Simulation summary

- In₂Ga₂SSe₃ in P3m1, Cd-for-Ga substitution (next to 1 Ga and 3 Se), 1 in 8: PBE+D3 computed widest gap near the Fermi level 0.526 eV, computed gap between filled and empty levels 0.000 eV
- zincblende boron phosphide, neutral B vacancy, 54-atom cell: rSCAN computed widest gap near the Fermi level 0.699 eV, computed gap between filled and empty levels 0.000 eV; vs lab value: undoped BP (zincblende, F-43m): band gap = 2.1 eV (300 K)
- NbSbO₅ in Cc, neutral O vacancy (next to 1 Nb and 2 Sb), 28-atom cell: DFT-PBE computed widest gap near the Fermi level 1.440 eV, computed gap between filled and empty levels 1.440 eV
- LaAgTa₂O₇ in I4̄m2, Nb-for-Ta substitution, 1 in 8: DFT-HSE06 computed widest gap near the Fermi level 2.570 eV, computed gap between filled and empty levels 2.570 eV
- SiGeO₄ in Cmmm, In-for-Ge substitution, under -2.25% of biaxial strain in the (001) plane ({001} on the underlying tetragonal axes), 1 in 4: DFT (LDA) computed widest gap near the Fermi level 3.365 eV, computed gap between filled and empty levels 0.000 eV
- GaAlSb2 in P3m1, neutral Al-on-Ga antisite, 36-atom cell: B3LYP computed widest gap near the Fermi level 1.458 eV, computed gap between filled and empty levels 1.458 eV
- InAlGa₂O₆ in P1, neutral In on the Ga site (site 2 of 2), 30-atom cell: HSE06@PBE computed widest gap near the Fermi level 3.528 eV, computed gap between filled and empty levels 3.528 eV
- Mg2Zn3O5 in R3m, N substituting for O (site 4 of 5), 6.67% N: DFT-PBE computed widest gap near the Fermi level 0.823 eV, computed gap between filled and empty levels 0.221 eV; vs lab value: Zn0.6Mg0.4O (alloy, wurtzite, P63mc): optical gap = 4.35 eV (film, 298 K, direct-gap plot, excitonic edge, barrier layer, optical transmittance)
- WS2, sheet: DFT-HSE06 computed widest gap near the Fermi level 2.297 eV, computed gap between filled and empty levels 2.297 eV
- MgZnSi₂N₄ in P2₁: DFT-PBE computed widest gap near the Fermi level 3.514 eV, computed gap between filled and empty levels 3.514 eV
- Ge₂As₂Te₅ in P3̄m1, neutral Ge vacancy, 36-atom cell: PBEsol0 computed widest gap near the Fermi level 0.722 eV, computed gap between filled and empty levels 0.000 eV
- Ga₃Al₂As₅ in Cm: SCAN computed widest gap near the Fermi level 1.054 eV, computed gap between filled and empty levels 1.054 eV; vs lab value: Al0.40Ga0.60As (alloy, F-43m): band gap = 1.92 eV (film, 296 K, band-edge photoluminescence peak energy, composition by AES)